DFT results

Q: What does ωB97X-D3(BJ) give for gaseous Ru(CO)(tBu-dad) (name: carbonyl(1,4-di-tert-butyl-1,4-diazabutadiene)ruthenium) (remark: a ground state's spin is unsure)?
A: The q_Hirshfeld(Ru) is 0.32 e, the CO ligand charge (Hirshfeld) is -0.20 e and the Hirshfeld charge on the 1,4-di-tert-butyl-1,4-diazabutadiene ligand is -0.12 e.